Simulation summary

1. wurtzite AlN (P63mc), Zn on Al's site next to a vacancy of N, charge +1, spin 1/2, about Cs symmetry, nucleus: Al with 4 N at 1.84 to 1.90 Å, 3.14 Å from the atom with the most spin: r²SCAN on HSE06 geometries quadrupole coupling constant CQ(²⁷Al) -3.68 MHz, spin density integrated over the atom's Voronoi cell 0.001 electrons
2. corundum (Al2O3), substitutional Bi on the Al site, charge -1, spin 1/2, about C3 symmetry, nucleus: Al with 6 O at 1.80 to 1.99 Å, 3.92 Å from the atom with the most spin, mean of 3 alike: PBEsol on HSE06 geometries quadrupole coupling constant CQ(²⁷Al) -5.01 MHz, spin density integrated over the atom's Voronoi cell 0.002 electrons